DFT results

formula & space group & case & functional & remark & formation energy relative to that of Cl's most stable site (extreme Pt-rich limit, where a native defect costs no energy) [eV] & formation energy relative to that of Cl's most stable site (extreme Al-rich limit, where a native defect costs no energy) [eV] & formation energy relative to that of Cl's most stable site (chemical potentials midway between their two extremes) [eV] \\
\hline
AlPt & P2$_{1}$3, no. 198 & off-center substitutional Cl at the Pt site & GGA-PBEsol & not checked against measurements & 1.03 & 0.00 & 0.00 \\